crystal; case; method; remark; activation barrier from the separately adsorbed reactants [eV]
RhCl(CO)2* + H* → Rh(CO)2* + HCl* over the Al/Rh-terminated (110) face of RhAl at an initial H coverage of 11.9 nm⁻²; 1.01 nm² cell; RPBE//rev-vdW-DF2; -; 1.23
Langmuir–Hinshelwood step Co(acac)3* + O* → Co(acac)2* + CH3C(O)2CHC(CH3)O* over Co(0001); acac: acetylacetonate; rev-vdW-DF2; "this method missed its lab check; the barrier may be far too high, as the path may not begin at the reactant's lowest pose; DFT didn't follow the whole path"; 1.83
NH3 + Cl → NH2 + HCl reaction with all species adsorbed on Si/Ti-terminated Ti5Si3(0001); -; RPBE//rev-vdW-DF2; the program warned about an electronic state; 2.41
reaction Sc(MeCp)3* + H* → Sc(MeCp)2* + MeCpH* on Sc/Si-terminated ScSi(010) (axes c < a < b); MeCpH: 1-methylcyclopentadiene; optB88-vdW//rev-vdW-DF2; "the same calculation in rev-vdW-DF2 missed its lab check; an adsorbed state has a lower form, perhaps behind a barrier; the saddle is only one stage's, and another may be higher; DFT didn't follow the whole path"; 1.18
the reaction AlH(CH3)2* + NiCl2* → AlH(CH3)2Cl* + NiCl* on Al-terminated Ni2Al3(10-11); -; rev-vdW-DF2; this method missed its lab check; 0.33
reaction Ni(tmeda)Cl2* + O* → Ni(CH3N(CH3)CH2CHN(CH3)CH3)Cl2* + OH* on Ni(111); tmeda: tetramethylethylenediamine; optB88-vdW//rev-vdW-DF2; "the same calculation in rev-vdW-DF2 missed its lab check; the barrier may be far too high, as the path may not begin at the reactant's lowest pose; only an estimate, as no saddle converged"; 1.96
the reaction hfac* + CH3OH* → Hhfac* + CH3O* on Ir(211); Hhfac: hexafluoroacetylacetone (enol), hfac: hexafluoroacetylacetonate; RPBE//rev-vdW-DF2; -; 0.76
elementary step W(CH3)Br4* + H* → WBr4* + CH4* on W(110); -; rev-vdW-DF2; "this method missed its lab check; the barrier may be far too high, as the path may not begin at the reactant's lowest pose; the path's real top is probably higher; only an estimate, as no saddle converged"; 0.74
the reaction dmap* + HI* → Hdmap* + I* on Cu(111); Hdmap: 1-dimethylamino-2-propanol, dmap: 1-dimethylamino-2-propoxide; optB88-vdW//rev-vdW-DF2; "the same calculation in rev-vdW-DF2 missed its lab check; a lower path, on which other bonds change too, may exist"; 0.38
the reaction Co(acac)2* + H* → Co(acac)* + Hacac* on Co/Si-terminated CoSi2(110); Hacac: acetylacetone (enol), acac: acetylacetonate; r2SCAN+rVV10//rev-vdW-DF2; "the same calculation in rev-vdW-DF2 missed its lab check; a lower path, on which other bonds change too, may exist; only an estimate, as no saddle converged"; 2.24
acac(ads) + CH3OH(ads) → Hacac(ads) + CH3O(ads) on Rh(100); Hacac: acetylacetone (enol), acac: acetylacetonate; optB88-vdW//rev-vdW-DF2; "the same calculation in rev-vdW-DF2 missed its lab check; close to its periodic image, so may depend on the cell's size; a lower minimum lies just before the saddle"; 0.06
H2O* + I* ⟶ HI* + OH* on the Al-terminated (110) slab of ZrAl3 in the D0₂₃ structure; -; r2SCAN+rVV10//rev-vdW-DF2; the same calculation in rev-vdW-DF2 missed its lab check; 0.87
reaction of adsorbed Mo(CH2CHCH2)4 with adsorbed O to give adsorbed Mo(CH2CHCH2)3(CH2CHCH) and adsorbed OH on Mo(110) pre-covered with 9.1 O atoms per nm²; 1.75 nm² cell; RPBE//rev-vdW-DF2; -; 1.99
the reaction Al(N(CH3)2)3* + CuI* → Al(N(CH3)2)3I* + Cu* on Al/Cu-terminated θ-CuAl2(101); -; optB88-vdW//rev-vdW-DF2; "the same calculation in rev-vdW-DF2 missed its lab check; the path may rise further; only an estimate, as no saddle converged"; 1.10
the reaction Ru(Cp)* + H* → Ru* + CpH* on Al-terminated RuAl(100); -; RPBE//rev-vdW-DF2; "the saddle is only one stage's, and another may be higher; DFT didn't follow the whole path; the saddle is mainly another motion than the bond's breaking"; 2.61
the reaction Ru(MeCp)2* + O* → Ru(MeCp)* + cyclo[C(CH3)(O)CHCHCHCH]* on Ru(0001) precovered with 7.5 O per nm²; 1.59 nm² cell; optB88-vdW//rev-vdW-DF2; "the same calculation in rev-vdW-DF2 missed its lab check on clean surfaces' barriers; only an estimate, as no saddle converged"; 2.15